At the B2GP-PLYP-D3(BJ)//ωB97X-D3(BJ) level, the gas-phase ion-pair formation e⁻ + ZrF(NMe2)2 → ZrF(NMe2)⁺ + NMe2⁻ + e⁻ (remark: not checked against measurements) shows a thermochemical threshold energy at 0 K of 9.72 eV.
At the ωB97M-V//ωB97X-D3(BJ) level, the gas-phase dissociative electron attachment e⁻ + CH2F → CHF + H⁻ (remark: not checked against measurements) shows a thermochemical threshold energy at 0 K of 3.22 eV.